DFT results

We ran DFT (PBEsol) on the (001) facet of monoclinic GaInYN₃ (P2₁) (10.6 Å film) and found that its theoretical band gap is 1.29 eV. We ran DFT (LDA) on orthorhombic FeB (Cmcm) and found that its theoretical band gap is 0.00 eV. In the lab, FeB (Pnma) shows a band gap of 0 eV (a metal, no gap). We ran hybrid DFT (HSE06) on the (110) facet of tetragonal AuNiPd₂ (P4/mmm) (3.9 Å film) and found that its theoretical band gap is 0.00 eV. When the (100) facet of orthorhombic CuCsSe (Cmcm) (10.9 Å film) is calculated with HISS+SOC, the theoretical band gap is 2.15 eV.